Crystal & Symmetry & Method & Cell volume per atom [Å³ per atom] \\
\hline
Ti$_2$GaSnC & No. 160 & r²SCAN & 15.9 \\
lithium nitrate & #167 & r²SCAN & 9.4 \\
ordered RhIn$_{0.5}$Ga$_{0.5}$ & No. 225 & r2SCAN+rVV10 & 14.9 \\
ThPt$_{63}$ & No. 225 & r²SCAN & 15.5 \\